According to r²SCAN, Yb3InC (Pm-3m) (-1.5% uniaxial strain along [111], other dimensions held) has an average nearest-neighbor distance ⟨dNN⟩ of 2.678 Å, a minimum distance from Yb to its nearest neighbors of 2.476 Å and a maximum first-shell bond length around ytterbium of 2.476 Å.

At the GGA-PBEsol level, Y4Ag3Cd (P4/mmm) shows a formation energy from the elements of -0.35 eV/atom.